First-principles data

Compound, Space group, Functional, Computed band gap [eV], experiment
H2 Mg1 O4 V1, "P2_1/c, #14", r²SCAN+D3, 0.43, -
F7 Rb1 Sc2, "I4/mmm, #139", DFT-HSE06, 7.82, -
Bi2GaTe2Br5, P-1, DFT-HSE06, 1.45, -
Nb4 Se4 Ta1, "I4/m, #87", r²SCAN+rVV10, 0.00, -
Bi1 F6 Rb3, "R-3, #148", DFT-HSE06, 6.21, -
Mn2MoSn, I4/mmm, DFT-r2SCAN, 0.00, -
I5 Pd1 Rb2, "P4/mmm, #123", DFT-HSE06, 0.32, -
Ba1 Be1 H4 O4, "I4_1/a, #88", DFT-HSE06, 6.58, -
KLaHf2O6, R32, DFT-HSE06, 5.42, -
H3 In1 O3, "Cc, #9", DFT-HSE06, 4.69, H3 In1 O3 (Im-3): band gap 5.17 eV
Gd3 Ru2 Si3, "Cmcm, #63", DFT-r2SCAN, 0.00, -
Ba1 Cd1 O4 Th1, "Cmc2_1, #36", DFT-HSE06, 4.17, -
Co1 Gd1 O2, "R-3m, #166", DFT-PBE, 0.50, -
Mn2CrVO8, Immm, r²SCAN+U, 0.31, -
Te7Br2, C2/m, DFT-HSE06, 0.00, -
Ba1 Cs2 Te2, "P-3m1, #164", DFT-HSE06, 2.71, -
BiSbTe3, R3m, r²SCAN+D4, 0.55, -
As1 Li1 Na2, "F-43m, #216", DFT-HSE06, 1.49, -
I1 Ir1 Te1, "P6_3mc, #186", DFT-HSE06, 1.47, -
1:2 ordered perovskite Ba3CaTa2O9, -, DFT-HSE06, 4.85, -
Re1 S1 Te1, "F-43m, #216", vdW-DF3-opt2, 0.10, -
Ag1 F6 K1 Pd1, "P3m1, #156", DFT-HSE06, 3.43, -
As1 Au1 Tl1, "Cmce, #64", DFT-HSE06, 0.00, -
AgMnF6, P-1, r²SCAN+rVV10, 0.63, -